Calculated properties

1. amorphous In-Ga oxide (In:Ga = 3:1), O atom (bonded to 3 In; 3.34 Å from the defect) at an O vacancy holding one H (charge +1; as H on metal; the missing O was bonded to 3 In and 1 Ga; nearest metals In at 2.0 Å, In at 2.2 Å, In at 2.3 Å, Ga at 2.9 Å and In at 3.7 Å): r2SCAN (remark: not checked against measurements; a learned potential made the glass; without the cell's charged background, about 0.2 eV higher per unit of positive charge; with the core hole its sign may differ) initial-state O 1s core-level shift (CLS) from the mean O binding energy in the defect-free film -0.16 eV, initial-state O 1s core-level shift (CLS) from the same atom's binding energy in the pristine structure 0.19 eV
2. low-density amorphous structure of InGaZnO4 at 5.24 grams per cubic centimetre, O atom (bonded to 2 Ga and 2 Zn; 2.84 Å from the defect) at an O vacancy holding one H (charge +1; as H on metal; the missing O was bonded to 2 Ga and 1 Zn; nearest metals Ga at 1.8 Å, Zn at 2.0 Å, Ga at 2.7 Å, Zn at 3.1 Å and Zn at 3.6 Å): r2SCAN (remark: not checked against measurements; a learned potential made the glass; without the cell's charged background, about 0.2 eV higher per unit of positive charge; with the core hole its sign may differ) initial-state O 1s core-level shift (CLS) from the mean O binding energy in the defect-free film 0.74 eV, initial-state O 1s core-level shift (CLS) from the same atom's binding energy in the pristine structure 0.00 eV
3. amorphous Ga-Zn oxide (Ga:Zn = 5:1), O atom (bonded to 3 Ga; 3.25 Å from the defect) at an O vacancy holding two H (charge +2; as one H on metal and a hydroxyl; the missing O was bonded to 2 Ga and 2 Zn; nearest metals Ga at 1.8 Å, Zn at 2.2 Å, Ga at 2.3 Å, Zn at 2.5 Å and Ga at 3.2 Å): r2SCAN (remark: not checked against measurements; a learned potential made the glass; without the cell's charged background, about 0.2 eV higher per unit of positive charge; with the core hole its sign may differ) initial-state O 1s core-level shift (CLS) from the mean O binding energy in the defect-free film 0.14 eV, initial-state O 1s core-level shift (CLS) from the same atom's binding energy in the pristine structure 0.37 eV
4. a-InGaZnO (In:Ga:Zn = 2:1:1), O atom (bonded to 2 In, 1 Ga and 1 Zn; 2.88 Å from the defect) at interstitial H (charge -1; as H on metal; nearest metals In at 1.8 Å, Ga at 2.6 Å, Zn at 2.7 Å, Zn at 2.7 Å and In at 2.7 Å): r2SCAN (remark: not checked against measurements; a learned potential made the glass; usually not the lowest form at this charge; includes a lasting rearrangement of the glass; without the cell's charged background, about 0.2 eV higher per unit of positive charge; with the core hole its sign may differ) initial-state O 1s core-level shift (CLS) from the mean O binding energy in the defect-free film -0.10 eV, initial-state O 1s core-level shift (CLS) from the same atom's binding energy in the pristine structure -0.07 eV
5. a-InGaZnO (In:Ga:Zn = 1:3:2), O atom (bonded to 1 In, 1 Ga and 1 Zn; 2.86 Å from the defect) at an O vacancy (charge 0; the missing O was bonded to 3 Ga; nearest metals Ga at 1.4 Å, Ga at 1.6 Å, Ga at 3.3 Å, Zn at 3.3 Å and Zn at 3.3 Å): r2SCAN (remark: not checked against measurements; a learned potential made the glass; with the core hole its sign may differ) initial-state O 1s core-level shift (CLS) from the mean O binding energy in the defect-free film -0.04 eV, initial-state O 1s core-level shift (CLS) from the same atom's binding energy in the pristine structure 0.24 eV
6. a-InGaZnO (In:Ga:Zn = 5:1:3), O atom (bonded to 2 In and 2 Ga; to 2 In and 1 Ga without the defect; 3.47 Å from the defect) at an O vacancy (charge +2; the missing O was bonded to 1 Ga and 2 Zn; nearest metals Zn at 2.4 Å, Ga at 2.5 Å, Zn at 2.7 Å, Zn at 3.0 Å and Zn at 3.4 Å): r2SCAN (remark: not checked against measurements; a learned potential made the glass; includes a lasting rearrangement of the glass; without the cell's charged background, about 0.2 eV higher per unit of positive charge; with the core hole its sign may differ) initial-state O 1s core-level shift (CLS) from the mean O binding energy in the defect-free film 0.39 eV, initial-state O 1s core-level shift (CLS) from the same atom's binding energy in the pristine structure 0.25 eV
7. amorphous In-Ga-Zn oxide (In:Ga:Zn = 3:1:2), O atom (bonded to 2 In and 1 Ga; 2.32 Å from the defect) at an O vacancy (charge +2; the missing O was bonded to 1 In, 2 Ga and 1 Zn; nearest metals Zn at 2.0 Å, In at 2.1 Å, Ga at 2.2 Å, Ga at 2.3 Å and In at 3.7 Å): r2SCAN (remark: not checked against measurements; a learned potential made the glass; includes a lasting rearrangement of the glass; without the cell's charged background, about 0.2 eV higher per unit of positive charge; with the core hole its sign may differ) initial-state O 1s core-level shift (CLS) from the mean O binding energy in the defect-free film 0.06 eV, initial-state O 1s core-level shift (CLS) from the same atom's binding energy in the pristine structure 0.39 eV
8. a-InGaZnO (In:Ga:Zn = 1:4:1), O atom (bonded to 1 In, 1 Ga and 1 Zn; 3.64 Å from the defect) at interstitial H (charge +1; as a hydroxyl; nearest metals Ga at 2.4 Å, Ga at 2.6 Å, In at 2.6 Å, Ga at 2.8 Å and Ga at 2.9 Å): r2SCAN (remark: not checked against measurements; a learned potential made the glass; includes a lasting rearrangement of the glass; without the cell's charged background, about 0.2 eV higher per unit of positive charge; with the core hole its sign may differ) initial-state O 1s core-level shift (CLS) from the mean O binding energy in the defect-free film -0.40 eV, initial-state O 1s core-level shift (CLS) from the same atom's binding energy in the pristine structure 0.06 eV